According to GGA-PBEsol, cubic Ca3CTe [Pm-3m] (-0.75% uniaxial strain along [001]) has a calculated E_g of 0.0 eV.
At the PET-OMat-S (machine-learned potential) level, monoclinic MnFeCo2Ni4 [C2/m] (-2.4% uniaxial strain along [001]) shows a volume per atom of 11 Å^3/atom.
According to GGA-PBEsol, PbPt2O3 [Cmmm] has a volume per atom of 15 Å^3/atom.
According to revPBE, ScInGa2O6 [Cm] has a calculated minimum direct band gap of 1.965 eV.
According to GGA-PBEsol, orthorhombic CdCoF4 [Cmmm] has a formation energy of -1.9 eV atom⁻¹.
At the MS2 level, tetragonal Ru2Co3Au3 [P4mm] (+2% uniaxial strain along [100]) (remark: doubtful: the cells may be in different spin or electronic states, so their differences needn't come from the stated change) shows a N(E) within ~0.2 eV of E_F of 0.765 states/eV per atom, a spin polarisation near the Fermi level of -22.31 % and a maximum atom-resolved spin moment of 2.091 μ_B.
According to GGA-PBE, wurtzite aluminium nitride [P6_3mc] (+2% uniaxial strain along [11-20]) has a calculated minimum direct band gap of 4.037 eV. As measured, unstrained AlN (2H, P63mc) has a band gap of 6.2 eV (direct).
According to GGA-PBE, Zr2MoRh3 [R-3m] has a length of lattice vector a of 5.344 Å, a c of 12.40 Å, a density of 9.537 g/cm^3, a mean nearest-neighbour (NN) spacing of 2.712 Å, a shortest Zr nearest-neighbour distance of 2.980 Å and a distance from zirconium to the furthest atom in its first coordination sphere of 3.233 Å.
According to GGA-PBE, MoNi3Ge2Si2 [Pm] has a N(E) within ~0.2 eV of E_F of 0.523 states/eV per atom.
At the MACE-MPA-0 (machine-learned potential) level, tetragonal BaPbRu2O6 [P4/mmm] (remark: without LO-TO splitting) shows a highest phonon wavenumber at q = 0 (without LO–TO splitting) of 591 cm^-1.
According to GGA-PBEsol, monoclinic Ca2Si2AsP2Br3 [Cm] has a formation energy of -0.7 eV atom⁻¹.
According to DFT-LDA, trigonal Pb2CaI6 [P3m1] has an electron band mass of 0.30 m_e.
According to PET-MAD-S 1.6 (machine-learned potential), cubic Hf3N4 (trihafnium tetranitride) [I-43d] has a shear modulus (VRH average) of 39.20 GPa, an isotropic Young's modulus in the Voigt–Reuss–Hill (VRH) scheme of 107.7 GPa, an elastic constant C11 of 172.8 GPa, an elastic constant C12 of 127.6 GPa, an elastic constant C44 of 56.66 GPa and a Poisson's ratio (Voigt–Reuss–Hill average) of 0.374.
At the GGA-PBEsol level, a two-dimensional (2D) nanosheet of MoTe2 (molybdenum(IV) telluride) (-0.8% biaxial strain in its plane) shows a mean nearest-neighbour (NN) spacing of 2.707 Å, a vertical distance between the top and bottom atoms of 4.121 Å, a shortest Mo nearest-neighbour distance of 2.671 Å and a distance from molybdenum to the furthest atom in its first coordination sphere of 2.843 Å.
At the PET-MAD-S 1.6 (machine-learned potential) level, schiavinatoite (BNbO4) (+1.5% shear strain between [110] and [001]) shows an elastic strain energy of 0.952 meV/atom and a shear stress component of 2.275 GPa.
According to LAK, hexagonal SbTaBi2I2 [P-6m2] (remark: doubtful: it includes the strain energy of another functional's geometry) has a formation energy of 0.4 eV atom⁻¹.
According to DFT-LDA, orthorhombic TaRe [Cmmm] (remark: without LO-TO splitting) has a highest phonon wavenumber at q = 0 (without LO–TO splitting) of 211 cm^-1.
At the GGA-PBEsol level, monoclinic TaNbP2 [Pc] (+1.5% biaxial strain in the (001) plane) shows a calculated E_g of 0.0 eV.
According to GGA-PBEsol, monoclinic Pt4SiGe3 [Pm] (-1.2% biaxial strain in the (001) plane) has a N(E) within ~0.2 eV of E_F of 0.474 states/eV per atom.
According to rVV10, trigonal InScAl2N4 [P3m1] has an electron band mass of 0.27 m_e.
At the GGA-PBE level, tetragonal MnFePt6 [P4/mmm] (+0.8% biaxial strain in the (100) plane) shows a magnetization M of 1.1 Bohr magnetons per atom.
At the GGA-PBEsol level, tetragonal NbSi4C5 [I-4m2] shows a formation energy of 0.0 eV atom⁻¹.
At the PET-MAD-S 1.6 (machine-learned potential) level, rhombohedral Pb2SeTe [R-3m] (+2% biaxial strain in the (0001) plane) shows a volume per atom of 33 Å^3/atom.
According to DFT-LDA, cubic SiSn [Pm-3m] has an average band velocity magnitude at E_F of 13.98 10⁵ m/s.
At the PET-OMat-S (machine-learned potential) level, In4ScAlN6 [P3m1] (at 10 GPa) (remark: without LO-TO splitting) shows a highest phonon wavenumber at q = 0 (without LO–TO splitting) of 771 cm^-1.
According to rev-vdW-DF2, AlB3N2P2 [P-6m2] has a formation energy of -0.1 eV atom⁻¹.
According to GGA-PBE, rhombohedral Mg6ZnSe7 [R-3m] has a reciprocal of the direction-averaged inverse hole effective mass of 0.675 m_e.
At the GGA-PBE level, orthorhombic Pb3HfZr2O9 [Cmmm] (remark: doubtful) shows a reciprocal of the direction-averaged inverse hole effective mass of 1.856 m_e.
At the MEAM (force field) level, Pd [Fm-3m] (+1% uniaxial strain along [111]) shows an elastic strain energy of 0.861 meV/atom and a uniaxial stress (tension positive) of 1.874 GPa.
According to GGA-PBEsol, monoclinic SnZnTe2 [Cm] has a lowest q = 0 optical phonon frequency ν_opt (minus sign if imaginary) of 55.88 cm^-1.
At the GGA-PBEsol level, Ti3Mo3Al2C4 [P3m1] (at 10 GPa) shows a N(E) within ~0.4 eV of E_F of 0.391 states/eV per atom.
At the GGA-PBE level, a sheet of SnGeS4 (on the lattice of SnGeSe4) shows a mean nearest-neighbour (NN) spacing of 2.524 Å, a vertical distance between the top and bottom atoms of 2.784 Å and a S-site bond length averaged over the 3 nearest neighbours of 2.570 Å.